Relaxed structures from a DFT study of these cases:
- N on Si's site with added H near the interface of Si2N2O on Si(001)
- N on Si's site near the interface of Si2N2O on Si(001)

They can include metastable forms and reference structures, such as a clean host or a free molecule. Learned potentials proposed many of the starting structures, and made any amorphous part.

A periodic cell (H8N51O25Si160, net moment 1 μB), relaxed in r2SCAN:
244
Lattice="11.5491 0 0 0 11.5491 0 -0.0578 0.2343 28.0609" pbc="T T T"
O 7.357 7.478 0.103
N 11.315 0.23 0.173
N 3.487 3.336 0.367
Si 9.484 3.908 0.714
Si 6.528 11.481 0.673
Si 1.366 0.334 0.905
Si 5.089 3.698 0.923
Si 5.89 7.631 0.863
Si 1.351 7.765 0.907
Si 9.688 0.096 0.985
Si 10.461 7.806 0.992
Si 2.057 4.021 1.148
Si 5.793 1.807 2.107
Si 9.598 5.868 2.075
Si 5.941 9.644 2.097
Si 1.868 9.802 2.056
Si 9.503 2.061 2.249
Si 5.563 5.711 2.18
Si 9.733 9.672 2.252
Si 1.645 2.087 2.424
Si 1.888 5.98 2.377
Si 7.615 5.809 3.439
Si 3.874 9.752 3.382
Si 3.783 1.915 3.489
Si 7.6 1.988 3.591
Si 11.431 5.779 3.613
Si 7.759 9.619 3.568
Si 0.051 9.742 3.635
Si 3.802 5.928 3.688
Si 11.326 2.043 3.753
Si 3.793 0.042 4.888
Si 3.799 3.882 4.871
Si 7.631 3.937 4.896
Si 7.638 7.7 4.899
Si 11.466 7.764 4.948
Si 3.834 7.892 4.921
Si 7.658 11.579 4.911
Si 11.459 0.074 5.028
Si 11.423 3.948 5.064
Si 1.883 0.068 6.294
Si 5.72 0.061 6.262
Si 1.886 3.896 6.267
Si 5.707 3.937 6.255
Si 9.511 7.746 6.33
Si 1.88 7.78 6.264
Si 5.744 7.8 6.304
Si 9.481 3.937 6.356
Si 9.518 11.593 6.354
Si 1.871 1.996 7.644
Si 5.713 2.009 7.617
Si 1.889 5.829 7.607
Si 5.704 5.841 7.646
Si 1.845 9.689 7.646
Si 9.495 1.994 7.686
Si 9.487 5.832 7.729
Si 5.729 9.721 7.669
Si 9.475 9.681 7.719
Si 3.794 2.022 8.989
Si 11.463 2.001 8.971
Si 3.786 5.83 8.995
Si 11.493 5.825 8.955
Si 3.788 9.69 8.994
Si 11.46 9.665 8.991
Si 7.575 2.003 9.068
Si 7.558 5.787 9.122
Si 7.564 9.759 9.145
Si 3.767 0.094 10.321
Si 11.428 3.925 10.333
Si 11.524 7.723 10.332
Si 3.797 7.751 10.334
Si 11.411 11.617 10.296
Si 3.758 3.925 10.388
Si 7.593 7.761 10.397
Si 7.501 0.183 10.548
Si 7.504 3.826 10.559
Si 1.805 0.115 11.588
Si 9.585 7.73 11.647
Si 9.553 0.117 11.734
Si 1.79 3.951 11.684
Si 5.673 7.708 11.745
Si 1.903 7.767 11.709
Si 9.555 3.892 11.773
Si 5.49 0.199 11.94
Si 5.507 3.768 11.99
Si 9.62 9.664 12.949
Si 1.911 9.775 12.945
Si 2.01 2.002 12.967
Si 5.648 9.676 13.01
Si 1.908 5.848 13.095
Si 9.56 5.861 13.07
Si 9.804 1.988 13.17
Si 5.7 5.788 13.153
Si 4.408 1.968 13.42
Si 7.657 9.564 14.192
Si 0.011 9.833 14.272
Si 11.496 5.994 14.386
Si 3.766 9.829 14.383
Si 3.819 5.668 14.534
Si 7.665 5.778 14.479
Si 0.19 2.04 14.634
Si 7.986 1.962 14.619
N 4.185 1.934 15.248
Si 7.708 11.389 15.58
Si 3.777 7.798 15.701
Si 7.603 7.771 15.721
Si 0.002 8.005 15.663
Si 0.079 4.178 15.822
Si 3.929 0.206 15.909
Si 7.912 3.906 15.925
Si 11.513 11.517 15.918
Si 3.939 3.646 16.039
Si 9.573 8.229 16.889
Si 5.887 10.744 16.881
Si 5.651 8.195 17.045
Si 1.893 7.875 17.067
Si 5.99 3.619 17.223
Si 9.425 11.132 17.163
Si 1.904 11.178 17.237
Si 9.83 4.423 17.322
Si 1.872 4.587 17.305
N 1.996 9.492 17.943
O 9.332 1.008 18.013
N 1.757 6.279 18
N 9.138 9.598 18.04
N 6.159 2.18 18.284
H 10.129 3.355 18.299
Si 9.82 6.591 18.446
O 5.351 7.268 18.411
O 1.498 3.507 18.504
N 1.958 0.678 18.621
N 6.336 4.684 18.615
Si 6.215 0.489 18.738
N 8.309 7.153 19.085
Si 1.757 2.215 19.438
Si 5.536 5.978 19.407
Si 8.894 1.461 19.497
Si 6.684 3.269 19.519
Si 8.34 8.852 19.47
N 11.079 7.06 19.611
N 4.902 11.221 19.607
Si 3.361 0.357 19.714
Si 1.17 6.551 19.653
Si 1.713 9.471 19.65
N 7.551 0.47 19.888
H 7.967 6.672 19.913
O 6.853 9.385 19.924
N 3.411 2.066 19.966
N 8.283 3.02 19.982
N 4.142 5.143 19.995
O 0.131 9.66 19.992
N 2.153 7.919 20.31
O 10.168 1.174 20.455
N 2.562 10.636 20.598
Si 4.155 3.425 20.668
Si 10.899 8.412 20.698
Si 5.55 10.012 20.749
N 1.373 5.321 20.775
O 6.303 6.476 20.817
O 5.747 3.131 20.855
N 9.278 8.8 20.928
N 0.844 2.495 20.954
Si 3.031 5.482 21.24
N 4.762 8.592 21.429
Si 7.528 0.337 21.601
Si 10.882 2.072 21.606
Si 8.467 3.268 21.698
O 10.079 3.499 21.804
Si 1.372 3.916 21.788
Si 3.106 8.139 21.794
N 3.09 3.89 21.88
N 6.059 11.136 21.994
H 7.725 4.44 22.138
Si 5.94 7.449 22.098
O 0.011 8.198 22.173
Si 2.445 10.786 22.27
N 8.75 10.979 22.341
N 8.067 1.772 22.5
N 3.075 6.593 22.513
Si 8.723 9.294 22.47
O 3.635 0.194 22.706
N 7.205 8.473 22.729
O 1.098 11.432 22.835
N 2.617 9.266 22.977
Si 5.153 0.327 23.218
N 10.777 1.424 23.228
Si 9.163 0.715 23.418
N 5.189 2.039 23.395
H 6.067 2.539 23.435
N 0.83 4.272 23.436
N 5.398 6.39 23.46
H 6.826 8.811 23.616
Si 11.121 8.071 23.733
Si 0.834 1.081 23.9
O 7.955 6.057 23.867
N 10.543 6.497 23.926
N 9.759 9.124 23.91
N 2.216 2.127 23.965
Si 3.788 5.981 23.99
Si 3.889 2.61 24.309
N 3.51 4.32 24.448
Si 11.328 5.102 24.42
Si 6.535 5.961 24.613
Si 2.21 9.361 24.631
Si 1.904 3.681 24.673
Si 9.222 5.943 24.82
N 0.897 8.216 24.834
N 5.404 11.35 24.815
H 1.793 10.696 24.936
N 8.529 11.559 24.904
N 9.883 4.351 25.01
H 5.213 10.403 25.116
O 6.547 4.458 25.222
Si 9.219 10.027 25.277
N 3.217 6.788 25.411
O 0.578 0.711 25.463
O 3.463 9.302 25.735
O 6.442 7.099 25.781
N 0.67 5.54 25.877
Si 1.518 6.986 25.875
N 4.125 2.073 25.98
Si 5.411 0.964 26.073
N 6.857 1.944 26.142
O 8.087 9.181 26.099
O 8.928 6.68 26.241
N 9.79 1.735 26.32
N 1.629 3.244 26.337
O 10.422 10.486 26.283
Si 8.254 0.973 26.366
Si 9.759 3.431 26.44
Si 10.978 0.476 26.545
Si 6.868 3.612 26.596
Si 7.708 7.698 26.606
Si 3.553 7.951 26.651
Si 2.933 2.432 27.152
Si 0.79 4.423 27.259
N 8.364 3.881 27.355
N 1.99 7.677 27.394
O 5.436 11.645 27.459
O 5.773 4.22 27.578
H 10.001 8.19 27.642
N 10.78 3.981 27.695
O 4.721 8.033 27.726
O 2.395 1.016 27.804
N 8.131 0.281 28.003

A periodic cell (H8N51O25Si160, charge -1), relaxed in r2SCAN:
244
Lattice="11.5491 0 0 0 11.5491 0 -0.0578 0.2343 28.0609" pbc="T T T"
O 7.352 7.477 0.091
N 11.338 0.228 0.164
N 3.516 3.333 0.358
Si 9.505 3.912 0.731
Si 6.549 11.489 0.679
Si 1.396 0.335 0.891
Si 5.115 3.701 0.932
Si 5.896 7.631 0.868
Si 1.383 7.77 0.911
Si 9.714 0.099 0.988
Si 10.495 7.807 1.001
Si 2.091 4.024 1.143
Si 1.925 9.813 2.038
Si 5.837 1.815 2.118
Si 9.647 5.87 2.095
Si 5.985 9.644 2.109
Si 5.609 5.713 2.2
Si 9.548 2.062 2.26
Si 9.78 9.677 2.261
Si 1.693 2.086 2.415
Si 1.952 5.983 2.366
Si 3.922 9.761 3.39
Si 3.829 1.922 3.498
Si 7.674 5.82 3.47
Si 7.651 1.992 3.608
Si 11.508 5.778 3.605
Si 7.814 9.617 3.587
Si 0.125 9.755 3.619
Si 3.85 5.933 3.704
Si 11.386 2.045 3.753
Si 3.859 0.05 4.9
Si 3.863 3.886 4.886
Si 7.708 3.94 4.921
Si 7.73 7.708 4.948
Si 0.034 7.771 4.919
Si 3.901 7.9 4.932
Si 7.733 11.583 4.933
Si -0.001 0.078 5.024
Si 11.514 3.952 5.06
Si 1.959 0.079 6.317
Si 5.789 0.067 6.276
Si 1.961 3.899 6.294
Si 5.775 3.941 6.27
Si 1.962 7.791 6.296
Si 5.802 7.808 6.322
Si 9.679 7.754 6.319
Si 9.588 3.942 6.361
Si 9.623 11.597 6.357
Si 5.798 2.014 7.633
Si 1.983 5.831 7.64
Si 1.966 2.003 7.68
Si 9.641 1.998 7.691
Si 5.774 5.846 7.661
Si 9.661 5.845 7.72
Si 1.943 9.706 7.683
Si 5.799 9.731 7.688
Si 9.651 9.679 7.715
Si 0.038 2.006 9.046
Si 3.886 2.028 9.029
Si 7.712 2.013 9.019
Si 0.082 5.782 9.048
Si 3.861 5.812 9.048
Si 7.709 5.855 9.027
Si 7.716 9.711 9.05
Si 0.052 9.724 9.086
Si 3.866 9.734 9.056
Si 3.902 0.141 10.418
Si 7.739 0.103 10.382
Si 7.736 3.928 10.392
Si 0.037 7.73 10.355
Si 3.853 7.761 10.351
Si 7.659 7.771 10.383
Si 0.103 0.138 10.467
Si 0.104 3.868 10.498
Si 3.884 3.904 10.465
Si 9.671 0.12 11.733
Si 5.837 0.17 11.75
Si 9.63 7.737 11.658
Si 1.948 7.764 11.721
Si 5.839 3.847 11.772
Si 9.664 3.901 11.776
Si 5.727 7.731 11.75
Si 2.05 0.253 11.894
Si 2.025 3.82 11.973
Si 5.693 9.727 12.978
Si 9.634 9.673 12.959
Si 1.928 9.752 12.973
Si 5.731 5.776 13.11
Si 1.932 5.869 13.131
Si 9.568 5.867 13.079
Si 5.697 2.008 13.207
Si 9.701 1.99 13.181
Si 2.123 2.003 13.674
Si 7.659 9.579 14.202
Si 0.007 9.835 14.289
Si 7.723 1.963 14.438
Si 11.49 5.988 14.4
Si 3.775 9.833 14.37
Si 3.829 5.658 14.528
Si 7.645 5.792 14.48
Si -0.018 2.041 14.723
N 3.162 1.98 15.228
Si 7.619 11.428 15.566
Si 3.754 7.788 15.682
Si 7.566 7.789 15.723
Si 11.512 8 15.669
Si 3.609 0.246 15.835
Si 7.766 3.873 15.876
Si 11.489 4.183 15.861
Si 3.635 3.617 15.985
Si 11.377 11.501 15.952
Si 5.72 10.838 16.781
Si 9.529 8.232 16.897
Si 5.585 8.232 17.03
Si 5.807 3.559 17.15
Si 1.846 7.864 17.064
Si 9.304 11.134 17.151
Si 9.669 4.422 17.312
Si 1.758 4.591 17.309
Si 1.769 11.142 17.251
O 9.26 1.025 17.992
N 1.685 6.281 18.009
N 1.916 9.465 17.957
N 9.069 9.6 18.044
N 6.061 2.167 18.256
H 10.032 3.368 18.285
Si 9.737 6.583 18.444
O 5.284 7.297 18.404
O 1.414 3.505 18.521
N 6.189 4.669 18.534
N 1.871 0.656 18.633
Si 6.129 0.478 18.7
N 8.233 7.155 19.088
Si 1.679 2.203 19.431
Si 5.444 5.98 19.363
Si 8.811 1.479 19.467
Si 6.59 3.28 19.459
Si 8.277 8.853 19.46
N 11.004 7.049 19.619
N 4.832 11.212 19.596
Si 3.288 0.346 19.698
Si 1.097 6.546 19.654
Si 1.653 9.456 19.661
N 7.477 0.473 19.858
H 7.885 6.674 19.912
O 6.791 9.387 19.918
N 3.336 2.056 19.955
N 8.187 3.037 19.951
N 4.054 5.151 19.973
O 0.073 9.655 20.008
N 2.093 7.907 20.321
O 10.083 1.198 20.437
Si 4.079 3.427 20.637
N 2.513 10.622 20.604
Si 10.836 8.403 20.697
Si 5.485 10.008 20.731
O 5.673 3.147 20.814
N 1.3 5.325 20.79
O 6.226 6.453 20.786
N 9.218 8.799 20.924
N 0.776 2.492 20.958
Si 2.964 5.482 21.233
N 4.71 8.583 21.42
Si 7.471 0.33 21.572
Si 10.805 2.087 21.59
Si 8.382 3.271 21.667
O 9.994 3.51 21.786
Si 1.314 3.911 21.785
Si 3.057 8.129 21.792
N 3.031 3.886 21.866
N 6.005 11.126 21.978
H 7.635 4.433 22.128
Si 5.892 7.434 22.069
O -0.042 8.194 22.172
Si 2.402 10.776 22.273
N 8.688 10.976 22.334
N 8.007 1.768 22.473
N 3.037 6.585 22.513
Si 8.671 9.29 22.465
N 7.16 8.455 22.716
O 3.591 11.718 22.74
O 1.052 11.424 22.833
N 2.572 9.255 22.977
Si 5.12 0.319 23.211
N 10.725 1.429 23.209
Si 9.11 0.72 23.398
N 5.153 2.032 23.365
H 6.032 2.53 23.389
N 0.792 4.263 23.443
N 5.374 6.376 23.446
H 6.775 8.774 23.607
Si 11.09 8.078 23.735
Si 0.792 1.089 23.876
O 7.941 6.06 23.857
N 10.525 6.502 23.939
N 9.721 9.128 23.905
N 2.187 2.123 23.955
Si 3.766 5.972 23.979
Si 3.864 2.604 24.288
N 3.487 4.312 24.432
Si 11.311 5.108 24.434
Si 6.518 5.97 24.599
Si 2.192 9.361 24.635
Si 1.883 3.674 24.665
Si 9.2 5.944 24.82
N 0.871 8.221 24.84
N 5.409 11.361 24.812
H 1.785 10.7 24.941
N 8.512 11.575 24.904
N 9.866 4.357 25.024
H 5.241 10.412 25.117
O 6.549 4.476 25.232
Si 9.198 10.041 25.271
O 0.555 0.717 25.441
N 3.206 6.785 25.403
O 3.458 9.297 25.727
O 6.424 7.124 25.756
N 0.661 5.544 25.884
Si 1.508 6.991 25.873
N 4.127 2.078 25.96
Si 5.419 0.977 26.069
N 6.863 1.961 26.146
O 8.07 9.198 26.102
O 8.904 6.689 26.235
N 9.793 1.743 26.328
N 1.635 3.249 26.337
O 10.406 10.493 26.276
Si 8.257 0.986 26.372
Si 10.976 0.479 26.541
Si 9.762 3.438 26.454
Si 6.878 3.629 26.604
Si 7.689 7.711 26.593
Si 3.554 7.945 26.644
Si 2.948 2.441 27.142
Si 0.801 4.427 27.264
N 8.372 3.886 27.376
N 1.993 7.68 27.387
O 5.455 11.662 27.462
O 5.787 4.245 27.585
H 10.031 8.178 27.649
N 10.793 3.983 27.701
O 4.716 8.024 27.733
O 2.413 1.018 27.78
N 8.149 0.291 28.007

A periodic cell (H8N51O25Si160, charge -1), relaxed in r2SCAN:
244
Lattice="11.5491 0 0 0 11.5491 0 -0.0578 0.2343 28.0609" pbc="T T T"
O 7.352 7.483 0.098
N 11.327 0.216 0.164
N 3.505 3.316 0.363
Si 9.499 3.896 0.724
Si 6.54 11.472 0.669
Si 1.384 0.32 0.888
Si 5.105 3.683 0.931
Si 5.891 7.619 0.87
Si 1.371 7.753 0.915
Si 9.702 0.078 0.983
Si 10.483 7.785 1.005
Si 2.078 4.005 1.144
Si 1.904 9.791 2.047
Si 5.822 1.789 2.113
Si 9.637 5.842 2.092
Si 5.97 9.627 2.111
Si 5.601 5.692 2.198
Si 9.534 2.038 2.253
Si 9.76 9.652 2.263
Si 1.679 2.063 2.415
Si 1.936 5.96 2.37
Si 3.904 9.728 3.394
Si 3.814 1.887 3.494
Si 7.667 5.775 3.465
Si 7.637 1.952 3.603
Si 11.49 5.739 3.606
Si 7.792 9.578 3.596
Si 0.1 9.717 3.629
Si 11.369 2.007 3.748
Si 3.838 5.898 3.702
Si 3.845 3.847 4.883
Si 7.69 3.894 4.919
Si 0.001 7.724 4.927
Si 7.712 7.652 4.947
Si 3.879 7.86 4.935
Si 7.715 11.547 4.936
Si 3.838 11.565 4.9
Si 11.524 0.043 5.028
Si 11.493 3.909 5.059
Si 1.941 3.848 6.291
Si 5.756 3.887 6.267
Si 1.931 7.733 6.291
Si 5.783 7.725 6.318
Si 9.648 7.706 6.343
Si 1.937 11.583 6.316
Si 5.767 11.568 6.274
Si 9.568 3.885 6.361
Si 9.601 11.557 6.366
Si 5.769 1.968 7.637
Si 1.936 5.772 7.644
Si 5.816 9.655 7.649
Si 1.939 1.955 7.683
Si 9.623 1.952 7.71
Si 5.708 5.765 7.687
Si 9.609 5.778 7.728
Si 1.92 9.649 7.665
Si 9.646 9.645 7.733
Si 3.857 1.948 9.035
Si 7.678 1.973 9.026
Si 0.03 5.725 9.046
Si 7.649 5.796 9.037
Si 3.88 9.588 8.97
Si 0.023 1.954 9.07
Si 3.778 5.683 9.094
Si 0.056 9.693 9.105
Si 7.704 9.675 9.06
Si 0.012 7.676 10.336
Si 3.836 7.663 10.337
Si 3.955 11.524 10.285
Si 7.631 3.876 10.418
Si 7.649 7.725 10.374
Si 7.769 11.626 10.401
Si 0.177 0.1 10.511
Si 0.01 3.825 10.515
Si 3.7 3.759 10.567
Si 9.711 0.127 11.75
Si 1.922 7.639 11.686
Si 5.722 7.663 11.727
Si 9.619 7.724 11.651
Si 5.816 11.603 11.706
Si 5.7 3.844 11.788
Si 9.565 3.901 11.773
Si 2.235 11.623 11.832
Si 1.779 3.719 12.159
Si 1.948 9.612 12.918
Si 5.705 9.634 12.975
Si 9.652 9.667 12.951
Si 5.541 1.933 13.145
Si 9.559 5.869 13.082
Si 9.67 2.021 13.194
Si 1.924 5.826 13.188
Si 5.703 5.763 13.153
N 1.663 2.541 13.549
Si 3.127 1.479 13.79
Si 7.678 9.548 14.195
Si 0.05 9.864 14.246
Si 3.773 9.577 14.33
Si 11.476 6.049 14.414
Si 7.639 1.957 14.5
Si 7.65 5.786 14.484
Si 0.166 2.274 14.559
Si 3.834 5.699 14.6
Si 7.614 11.396 15.561
Si 3.78 7.737 15.728
Si 7.588 7.778 15.741
Si -0.011 8.064 15.664
Si 3.611 11.471 15.688
Si 11.481 11.62 15.828
Si 7.75 3.898 15.911
Si 0.011 4.273 15.888
Si 3.697 3.838 16.064
Si 5.731 10.801 16.784
Si 9.563 8.274 16.888
Si 1.858 7.895 17.084
Si 5.617 8.226 17.053
Si 9.353 11.188 17.101
Si 5.788 3.716 17.203
Si 1.789 11.14 17.214
Si 9.702 4.443 17.302
Si 1.853 4.691 17.329
O 9.293 1.061 17.965
N 1.682 6.359 18.046
N 1.9 9.491 17.968
N 9.11 9.656 18.018
N 6.055 2.239 18.256
H 10.056 3.408 18.298
Si 9.76 6.621 18.437
O 5.312 7.333 18.448
O 1.472 3.57 18.513
N 1.932 0.697 18.565
N 6.283 4.739 18.61
Si 6.12 0.542 18.674
N 8.252 7.214 19.054
Si 8.833 1.496 19.448
Si 1.72 2.245 19.39
Si 5.483 6.019 19.408
Si 8.3 8.906 19.442
Si 6.623 3.31 19.478
N 11.002 7.073 19.641
N 4.842 11.238 19.574
Si 3.303 0.377 19.68
Si 1.099 6.591 19.678
Si 1.649 9.492 19.671
N 7.485 0.502 19.828
N 8.222 3.048 19.948
H 7.888 6.736 19.873
O 6.809 9.423 19.905
N 3.359 2.082 19.954
N 4.09 5.18 19.998
O 0.07 9.688 20.023
N 2.094 7.95 20.342
O 10.101 1.2 20.422
Si 4.105 3.447 20.645
N 2.507 10.672 20.595
Si 10.835 8.431 20.706
Si 5.499 10.041 20.714
O 5.697 3.161 20.831
N 1.317 5.354 20.794
O 6.266 6.502 20.821
N 0.796 2.51 20.926
N 9.217 8.829 20.92
Si 2.98 5.503 21.241
N 4.721 8.62 21.423
Si 7.484 0.362 21.549
Si 10.831 2.092 21.568
Si 8.416 3.292 21.659
O 10.029 3.52 21.775
Si 1.325 3.926 21.77
Si 3.069 8.157 21.8
N 3.042 3.904 21.866
N 6.017 11.163 21.958
H 7.679 4.463 22.114
Si 5.902 7.477 22.093
O -0.04 8.214 22.176
Si 2.414 10.806 22.268
N 8.696 11.003 22.319
N 8.022 1.794 22.464
N 3.046 6.61 22.519
Si 8.674 9.32 22.461
O 3.605 0.199 22.728
N 7.163 8.498 22.738
O 1.063 11.438 22.841
N 2.585 9.286 22.982
Si 5.133 0.341 23.2
N 10.737 1.443 23.196
Si 9.118 0.74 23.387
N 5.167 2.051 23.377
H 6.039 2.561 23.379
N 0.797 4.276 23.435
N 5.376 6.405 23.46
H 6.78 8.84 23.621
Si 11.09 8.091 23.736
Si 0.797 1.106 23.876
O 7.939 6.075 23.862
N 10.526 6.514 23.94
N 9.725 9.146 23.899
N 2.192 2.137 23.954
Si 3.769 5.991 23.983
Si 3.869 2.617 24.29
N 3.493 4.327 24.435
Si 11.311 5.114 24.424
Si 6.518 5.983 24.607
Si 2.191 9.378 24.638
Si 1.886 3.69 24.66
Si 9.201 5.954 24.82
N 0.874 8.23 24.838
N 5.411 11.364 24.798
N 8.514 11.585 24.893
N 9.865 4.364 25.017
H 1.774 10.711 24.959
H 5.224 10.416 25.097
O 6.546 4.485 25.234
Si 9.198 10.051 25.265
O 0.551 0.736 25.441
N 3.202 6.794 25.409
O 3.452 9.306 25.738
O 6.426 7.128 25.772
N 0.661 5.546 25.879
Si 1.504 6.997 25.871
N 4.122 2.075 25.96
Si 5.414 0.974 26.061
N 6.857 1.96 26.145
O 8.075 9.204 26.103
O 8.908 6.695 26.239
N 9.786 1.746 26.329
N 1.636 3.253 26.332
O 10.406 10.499 26.27
Si 8.252 0.985 26.365
Si 9.756 3.442 26.444
Si 10.972 0.484 26.538
Si 6.872 3.628 26.6
Si 7.694 7.719 26.599
Si 3.546 7.951 26.65
Si 2.938 2.431 27.138
Si 0.797 4.426 27.258
N 8.367 3.887 27.369
N 1.983 7.68 27.391
O 5.449 11.65 27.45
O 5.778 4.229 27.586
N 10.788 3.981 27.694
O 4.707 8.017 27.741
H 10.025 8.161 27.653
O 2.398 1.008 27.776
N 8.141 0.277 27.999

A periodic cell (H8N51O25Si160, charge -2, net moment 1 μB), relaxed in r2SCAN:
244
Lattice="11.5491 0 0 0 11.5491 0 -0.0578 0.2343 28.0609" pbc="T T T"
O 7.351 7.482 0.095
N 11.328 0.23 0.164
N 3.502 3.335 0.345
Si 9.493 3.92 0.732
Si 6.546 11.492 0.691
Si 1.381 0.335 0.902
Si 5.098 3.698 0.936
Si 5.894 7.635 0.878
Si 1.362 7.769 0.91
Si 9.702 0.107 0.991
Si 10.481 7.819 1.002
Si 2.082 4.029 1.142
Si 1.897 9.815 2.044
Si 5.816 1.818 2.119
Si 9.63 5.883 2.085
Si 5.962 9.655 2.106
Si 5.597 5.717 2.198
Si 9.531 2.077 2.254
Si 9.756 9.689 2.261
Si 1.673 2.098 2.414
Si 1.919 5.992 2.372
Si 3.901 9.78 3.381
Si 3.808 1.95 3.495
Si 7.656 5.849 3.457
Si 7.63 2.019 3.598
Si 11.471 5.813 3.615
Si 7.788 9.651 3.579
Si 0.091 9.773 3.627
Si 11.363 2.068 3.746
Si 3.83 5.958 3.697
Si 3.831 0.074 4.893
Si 7.701 0.066 4.926
Si 3.832 3.914 4.886
Si 7.679 3.971 4.91
Si 7.696 7.747 4.939
Si 11.529 7.804 4.947
Si 3.871 7.931 4.931
Si 11.514 0.108 5.025
Si 11.474 3.977 5.06
Si 1.929 0.114 6.308
Si 5.759 0.106 6.269
Si 1.925 3.939 6.288
Si 5.749 3.98 6.262
Si 1.924 7.836 6.29
Si 9.61 7.819 6.348
Si 5.778 7.854 6.316
Si 9.582 0.094 6.354
Si 9.546 3.977 6.365
Si 5.762 2.053 7.623
Si 1.931 5.879 7.622
Si 5.747 5.893 7.642
Si 1.925 2.04 7.667
Si 9.586 2.033 7.7
Si 9.591 5.893 7.713
Si 1.902 9.752 7.676
Si 5.768 9.776 7.683
Si 9.584 9.758 7.744
Si -0.005 2.048 9.029
Si 3.851 2.08 9.009
Si 7.652 2.053 9.043
Si 0.013 5.865 9.011
Si 3.825 5.888 9.004
Si 7.65 5.892 9.049
Si 3.835 9.774 9.033
Si 0.007 9.784 9.082
Si 7.646 9.812 9.105
Si 0.015 7.794 10.35
Si 3.831 7.816 10.34
Si 3.843 0.179 10.383
Si -0.002 3.951 10.418
Si 3.819 3.986 10.401
Si 7.663 3.952 10.433
Si 7.647 7.834 10.374
Si 0.042 0.192 10.47
Si 7.618 0.21 10.504
Si 5.724 7.822 11.717
Si 9.616 7.78 11.654
Si 1.931 7.856 11.714
Si 9.618 0.163 11.764
Si 2.015 0.299 11.848
Si 9.614 3.919 11.779
Si 1.912 3.982 11.808
Si 5.721 3.96 11.786
Si 5.647 0.257 11.886
Si 9.629 9.701 12.973
Si 1.961 9.823 13.004
Si 5.659 9.752 13.031
Si 5.755 5.899 13.09
Si 9.582 5.892 13.06
Si 1.942 5.95 13.099
Si 9.651 2.022 13.221
Si 2.218 2.215 13.374
Si 5.394 2.213 13.351
N 3.8 2.638 14.193
Si 7.657 9.574 14.212
Si 0.022 9.858 14.286
Si 11.509 6.015 14.378
Si 7.601 1.963 14.537
Si 3.872 5.83 14.482
Si 7.678 5.79 14.46
Si 3.783 9.765 14.455
Si 0.102 2.067 14.71
Si 7.61 11.381 15.621
Si 3.825 3.791 15.69
Si 3.798 7.795 15.722
Si 7.606 7.753 15.722
Si 0.004 8.01 15.661
Si -0.018 4.202 15.836
Si 7.808 3.897 15.905
Si 3.831 11.543 15.973
Si 11.49 11.507 15.961
Si 9.571 8.23 16.888
Si 5.798 10.613 16.9
Si 5.848 3.544 17.127
Si 1.881 7.825 17.075
Si 5.667 8.14 17.069
Si 9.373 11.131 17.139
Si 1.822 4.565 17.235
Si 1.896 11.045 17.247
Si 9.727 4.42 17.307
O 9.284 1.016 17.987
N 1.723 6.237 17.999
N 1.899 9.38 17.997
N 9.114 9.596 18.045
N 6.079 2.119 18.224
H 10.083 3.363 18.28
O 1.541 3.452 18.442
Si 9.776 6.577 18.433
O 5.318 7.231 18.441
N 6.202 4.617 18.547
N 1.921 0.595 18.626
Si 6.152 0.424 18.697
N 8.267 7.146 19.072
Si 1.732 2.157 19.389
Si 6.601 3.216 19.447
Si 5.476 5.921 19.393
Si 8.828 1.445 19.465
Si 8.312 8.842 19.46
Si 1.132 6.506 19.645
N 11.04 7.021 19.618
N 4.859 11.175 19.619
Si 3.315 0.299 19.708
Si 1.664 9.409 19.686
N 7.493 0.447 19.864
N 8.206 3.004 19.937
H 7.91 6.663 19.891
N 3.364 2.009 19.972
N 4.088 5.103 20.006
O 6.829 9.356 19.953
O 0.094 9.632 20.055
N 2.114 7.861 20.341
O 10.098 1.154 20.432
N 2.54 10.574 20.617
Si 4.101 3.377 20.655
Si 10.861 8.364 20.712
Si 5.511 9.975 20.749
O 5.697 3.082 20.812
N 1.329 5.278 20.775
O 6.267 6.41 20.808
N 0.793 2.464 20.912
N 9.243 8.761 20.931
Si 2.984 5.439 21.25
N 4.734 8.545 21.433
Si 7.485 0.306 21.576
Si 10.831 2.052 21.567
Si 8.403 3.243 21.652
O 10.018 3.475 21.762
Si 1.329 3.866 21.77
Si 3.077 8.091 21.804
N 3.045 3.84 21.878
N 6.025 11.099 21.997
H 7.667 4.41 22.115
Si 5.918 7.401 22.08
O -0.021 8.149 22.185
Si 2.421 10.741 22.281
N 8.707 10.952 22.33
N 8.024 1.747 22.47
N 3.045 6.546 22.526
Si 8.69 9.266 22.466
N 7.182 8.426 22.728
O 1.07 11.393 22.835
O 3.606 11.687 22.753
N 2.592 9.22 22.989
Si 5.133 0.294 23.224
N 10.745 1.404 23.192
Si 9.129 0.699 23.391
N 5.159 2.009 23.375
H 6.037 2.51 23.403
N 0.792 4.231 23.428
N 5.383 6.353 23.457
H 6.804 8.738 23.623
Si 11.1 8.054 23.745
Si 0.802 1.06 23.874
O 7.946 6.033 23.87
N 10.528 6.481 23.942
N 9.738 9.112 23.908
N 2.19 2.098 23.956
Si 3.774 5.947 23.993
Si 3.864 2.581 24.295
N 3.485 4.29 24.441
Si 11.314 5.082 24.42
Si 6.523 5.947 24.611
Si 2.198 9.336 24.642
Si 1.877 3.652 24.665
Si 9.208 5.925 24.83
N 0.878 8.199 24.85
N 5.416 11.341 24.826
H 1.786 10.675 24.941
N 8.521 11.56 24.896
N 9.871 4.337 25.02
H 5.243 10.393 25.133
O 6.537 4.452 25.233
Si 9.205 10.027 25.27
O 0.551 0.69 25.436
N 3.216 6.767 25.412
O 3.459 9.281 25.738
O 6.433 7.101 25.767
N 0.674 5.516 25.866
Si 1.516 6.966 25.878
N 4.12 2.057 25.966
Si 5.416 0.962 26.078
N 6.86 1.946 26.14
O 8.069 9.181 26.089
O 8.913 6.677 26.242
N 9.792 1.732 26.319
N 1.62 3.22 26.334
O 10.405 10.48 26.282
Si 8.256 0.973 26.365
Si 10.973 0.468 26.543
Si 9.758 3.424 26.454
Si 6.872 3.611 26.608
Si 7.696 7.699 26.601
Si 3.555 7.93 26.655
Si 2.939 2.427 27.146
Si 0.796 4.409 27.26
N 8.367 3.878 27.366
N 1.992 7.659 27.392
O 5.45 11.658 27.472
O 5.78 4.225 27.588
N 10.783 3.982 27.698
O 4.721 8.019 27.733
H 10.005 8.205 27.654
O 2.405 1.008 27.791
N 8.144 0.287 28
